* Rh₅IrPd₂ (#139): r2SCAN meta-GGA DOS at the Fermi level (SOC included) 1.28 per eV per atom
* PdAu2Zn (P4/mmm): r2SCAN meta-GGA DOS at the Fermi level (SOC included) 0.17 per eV per atom
* LaY₄Te₆ (#63): r2SCAN+rVV10 DOS at the Fermi level (SOC included) 0.38 per eV per atom
* Mg₃Pt₃Al₂ (#193): r2SCAN meta-GGA DOS at the Fermi level (SOC included) 0.31 per eV per atom, spin-orbit-corrected cohesive energy E_coh 4.29 eV/atom
* Mn₃SbO₈ (#186): r2SCAN+U DOS at the Fermi level (SOC included) 0.23 per eV per atom
* DyY₂In₃Te₆ (#12): r2SCAN+rVV10 DOS at the Fermi level (SOC included) 0.016 per eV per atom
* Na₂Cu₂TiTe₄ (#12): r2SCAN+rVV10 DOS at the Fermi level (SOC included) 0.14 per eV per atom
* SrMnIrGe₂ (#119): r2SCAN meta-GGA DOS at the Fermi level (SOC included) 0.37 per eV per atom
* Na₃Cd₂HfO₆ (#12): r2SCAN meta-GGA DOS at the Fermi level (SOC included) 0.30 per eV per atom
* Hf₃Ni₇Si₄ (#12): r2SCAN meta-GGA DOS at the Fermi level (SOC included) 0.61 per eV per atom, spin-orbit-corrected cohesive energy E_coh 5.65 eV/atom
* Pd₄BiSb (#12): r2SCAN meta-GGA DOS at the Fermi level (SOC included) 0.39 per eV per atom
* Nb₃Te₅ (#1): r2SCAN+rVV10 DOS at the Fermi level (SOC included) 0.25 per eV per atom
* Ti4Nb4Sn3 (I4/mmm): r2SCAN meta-GGA DOS at the Fermi level (SOC included) 0.94 per eV per atom
* Hf₆Co₅Rh (#12): r2SCAN meta-GGA DOS at the Fermi level (SOC included) 0.45 per eV per atom, spin-orbit-corrected cohesive energy E_coh 5.80 eV/atom
* K₈Au₂OSe (#65): r2SCAN meta-GGA DOS at the Fermi level (SOC included) 0.27 per eV per atom
* Y₃Rh₈Sb₄ (#225): r2SCAN meta-GGA DOS at the Fermi level (SOC included) 0.59 per eV per atom